First-principles data

| formula | system | theory | remark | ¹⁷O QCC (C_Q) [MHz] |
|---|---|---|---|---|
| InGaZnO$_4$ (amorphous, quench rate = 270 K/ps) | O atom (bonded to 1 In and 2 Ga; 3.21 Å from the defect) at an O vacancy (charge +2; the missing O was bonded to 1 In, 1 Ga and 2 Zn; nearest metals In at 2.4 Å, Zn at 2.4 Å, Ga at 2.6 Å, Zn at 3.0 Å and Zn at 3.2 Å) | LAK on r2SCAN geometries | such values missed their lab check; a learned potential made the glass | 4.92 |